Calculated properties

| compound | symmetry | system | method | remark | result |
|---|---|---|---|---|---|
| orthorhombic GaNbO4 (010) surface | Cmmm, orthorhombic | slab thickness = 6.7 Å | HSE06@PBE | - | calculated energy band gap 4.84 eV |
| rhombohedral HfTi4N5 | R-3m, rhombohedral | Zr_Hf center, 1-in-4 replacement | r2SCAN | doubtful | substitution energy E_sub 0.04 eV |